A (321) slab of intermetallic Al₁₂Pb (I4/mmm, #139) was studied in r2SCAN meta-GGA, where its γ_surf equals 0.85 J/m2.
Within r2SCAN meta-GGA, a (001) slab of Sc₃CO₂ (Immm, #71) is found to have a γ_surf of 1.70 J/m2.
A (102) slab of Mg₃Si₄O₁₀(O₂) (Cc, #9) was studied in r2SCAN meta-GGA (remark: perhaps lowered by a distortion), where its γ_surf equals 1.40 J/m2.
A (101̄1) slab of Zr₅SnSb₃ (zirconium tin antimonide) (P6₃/mcm, #193) was studied in r2SCAN meta-GGA, where its γ_surf equals 1.22 J/m2.
Within r2SCAN+rVV10, a (310) slab of ordered CaZr₀.₇₅Ti₀.₂₅O₃ (I4mm, #107) (remark: perhaps lowered by a distortion) is found to have a γ_surf of 1.35 J/m2.
A (311) slab of Zr₄Zn₂S (zirconium zinc sulfide) (Fd3̄m, #227) was studied in r2SCAN meta-GGA, where its γ_surf equals 1.61 J/m2.
Within r2SCAN meta-GGA, a (101) slab of HfVAs (hafnium vanadium arsenide) (Pnma, #62) is found to have a γ_surf of 1.99 J/m2.
Within r2SCAN+rVV10, the (100) surface of orthorhombic GeS (Pnma) is found to have a γ_surf of 0.25 J/m2.
A (011̄1) slab of Nb₇S₈ (niobium sulfide) (P3m1, #156) was studied in r2SCAN meta-GGA, where its γ_surf equals 1.00 J/m2.
Within r2SCAN meta-GGA, a (101) slab of FeB₂ (iron boride) (Pnma, #62) (treated as non-magnetic) is found to have a γ_surf of 2.90 J/m2.
Within r2SCAN meta-GGA, a (011) slab of KHC₅O₄S₂ (P2₁/c, #14) is found to have a γ_surf of 0.14 J/m2.
Within r2SCAN meta-GGA, the (211) surface of Pd3Zn (Pm-3m) is found to have a γ_surf of 1.54 J/m2.
A (011) slab of Zr₁₅WO₃₂ (zirconium tungsten oxide) (P1, #1) was studied in r2SCAN meta-GGA (remark: may be polar), where its γ_surf equals 1.48 J/m2.
The (120) surface of KMg2Au3 (Cmcm) was studied in r2SCAN meta-GGA, where its γ_surf equals 0.65 J/m2.
Within r2SCAN+rVV10, the (10-1) surface of C2HN7O6 (P21/c) is found to have a γ_surf of 0.18 J/m2.
Within r2SCAN+rVV10, a (112̄2) slab of Ag₃BiSe₃ (silver bismuth selenide) (P3̄1m, #162) is found to have a γ_surf of 0.37 J/m2.